According to r2SCAN meta-GGA, rubidium chloride (RbCl₃) in Pnma, no. 62 has an ε_∞ of 3.08.
According to HSE06 hybrid DFT, Ba₂CaB₆O₁₂ in R3̄, no. 148 has an ε_∞ of 2.62, a lowest zone-center optical phonon frequency of 89 cm-1 and a highest phonon frequency at Γ with the non-analytical term correction of 1554 cm-1.
According to r2SCAN meta-GGA, Ba(OH)F in Pmn2₁, no. 31 has an ε_∞ of 2.39, a lowest zone-center optical phonon frequency of 53 cm-1, a highest phonon frequency at Γ with the non-analytical term correction of 3651 cm-1 and an average frequency ω_avg of the polar lattice vibrations of 91 cm-1.
At the HSE06 hybrid DFT level, cesium silver yttrium fluoride (Cs₂AgYF₆) in Fm3̄m, no. 225 shows an ε_∞ of 2.26, a lowest zone-center optical phonon frequency of 20 cm-1 and a highest phonon frequency at Γ with the non-analytical term correction of 483 cm-1.
According to r2SCAN meta-GGA, Sb2S3 in P21/m has an ε_∞ of 11.13. When Sb2S3 (phase not stated) is measured, the electronic permittivity is 9.5 (single crystal, along c, 90 K, far-infrared reflectivity).
According to r2SCAN meta-GGA, rubidium lithium beryllium fluoride (RbLiBeF₄) in F4̄3m, no. 216 has an ε_∞ of 1.74, a lowest zone-center optical phonon frequency of -76 cm-1 and a highest phonon frequency at Γ with the non-analytical term correction of 897 cm-1.
At the r2SCAN meta-GGA level, CdGaSbS₄ in I4̄, no. 82 shows an ε_∞ of 9.57.
At the r2SCAN meta-GGA level, LiScS2 in R-3m shows an ε_∞ of 6.22.
At the r2SCAN meta-GGA level, Ca₇Mg₅Te₄O₂₄ in R3, no. 146 shows an ε_∞ of 3.42, a lowest zone-center optical phonon frequency of 65 cm-1, a highest phonon frequency at Γ with the non-analytical term correction of 783 cm-1 and an average frequency ω_avg of the polar lattice vibrations of 165 cm-1.
According to r2SCAN meta-GGA, lithium thorium nitride (Li₂ThN₂) in P3̄m1, no. 164 has an ε_∞ of 6.21, a lowest zone-center optical phonon frequency of 217 cm-1 and a highest phonon frequency at Γ with the non-analytical term correction of 669 cm-1.
At the r2SCAN meta-GGA level, low-pressure magnesium boron nitride shows an ε_∞ of 3.83, a frequency of the lowest-lying optical mode of 53 cm-1, a highest phonon frequency at Γ with the non-analytical term correction of 1848 cm-1 and a wavenumber span over which the real part of the dielectric function ε_1 is negative, within 770 to 1250 cm⁻¹ of 0 cm-1.
At the r2SCAN meta-GGA level, LiAsTe2 in Cc shows an ε_∞ of 18.98.
According to r2SCAN meta-GGA, TaC2O4 in Cm has an ε_∞ of 3.91.
According to r2SCAN meta-GGA, boron trioxide in P3₂, no. 145 has an ε_∞ of 2.94, a frequency of the lowest-lying optical mode of 170 cm-1, a highest phonon frequency at Γ with the non-analytical term correction of 1417 cm-1 and a wavenumber span over which the real part of the dielectric function ε_1 is negative, within 770 to 1250 cm⁻¹ of 162 cm-1.
At the r2SCAN meta-GGA level, PbBrCl₃ in P1̄, no. 2 shows an ε_∞ of 4.59.
At the r2SCAN meta-GGA level, radium barium iodide (Ra₃BaI₈) in Pm3̄m, no. 221 shows an ε_∞ of 3.49.
At the r2SCAN meta-GGA level, zinc silicate in I4̄2m, no. 121 shows an ε_∞ of 3.03, a lowest zone-center optical phonon frequency of 144 cm-1 and a highest phonon frequency at Γ with the non-analytical term correction of 1000 cm-1.
According to r2SCAN meta-GGA, Zr₂N₂Se in P6₃/mmc, no. 194 has an ε_∞ of 9.34, a lowest zone-center optical phonon frequency of 72 cm-1 and a highest phonon frequency at Γ with the non-analytical term correction of 658 cm-1.
At the r2SCAN meta-GGA level, potassium sodium chloride (KNaCl₂) in Imma, no. 74 shows an ε_∞ of 2.32, a lowest zone-center optical phonon frequency of 46 cm-1, a highest phonon frequency at Γ with the non-analytical term correction of 243 cm-1 and an in-phase vibration frequency of Na and its periodic replicas of 119 cm-1.
At the r2SCAN meta-GGA level, TaSbO4 in Pna21 shows an ε_∞ of 5.33, a lowest zone-center optical phonon frequency of 41 cm-1, a highest phonon frequency at Γ with the non-analytical term correction of 930 cm-1, an average frequency ω_avg of the polar lattice vibrations of 63 cm-1 and an ionic contribution to the static dielectric constant of 61.8.
According to r2SCAN meta-GGA, monoclinic nickel diphosphide has an ε_∞ of 21.81, a frequency of the lowest-lying optical mode of 120 cm-1, a highest phonon frequency at Γ with the non-analytical term correction of 470 cm-1, a highest principal index of refraction of 5.30 and an average Ni BEC of -2.04 e.
At the r2SCAN meta-GGA level, Ba3Ti3O6(BO3)2 in P31m shows an ε_∞ of 4.33, a lowest zone-center optical phonon frequency of 73 cm-1 and a highest phonon frequency at Γ with the non-analytical term correction of 1375 cm-1.
At the HSE06 hybrid DFT level, alumotantite (aluminium tantalate) shows an ε_∞ of 4.24, a lowest zone-center optical phonon frequency of 90 cm-1 and a highest phonon frequency at Γ with the non-analytical term correction of 879 cm-1.
According to r2SCAN meta-GGA, YTeBr in Pmmn has an ε_∞ of 5.38.